Computed values

crystal; space group; case; method; result
reidite (ZrSiO₄); I4₁/a, tetragonal; (101) surface, top layer O, then Si, O, O and ZrO, from the bulk band edges; HSE06; valence band maximum below the vacuum level 9.2 eV
wurtzite AlN; P63mc; B on N's site, in the growth that favours it most; r²SCAN with HSE06 band edges; formation energy ΔEf with the Fermi level at the center of the bandgap 4.26 eV
LaOs₂Si₂ (lanthanum osmium silicide); I4/mmm, tetragonal; (101) surface, top layer a half-occupied layer of La, then Os; r²SCAN; E_vac − EF 3.1 eV
MgHg2CdTe4; I-42m; La on Hg's site, in the growth that favours it most; r²SCAN+rVV10 with HSE06 band edges; "formation energy E_f of the defect with charge +1 for a Fermi level at the top of the valence band 0.78 eV; formation energy E_f of the defect with charge 0 for a Fermi level at the top of the valence band 1.89 eV; formation energy E_f of the defect with charge -1 for a Fermi level at the top of the valence band 3.21 eV"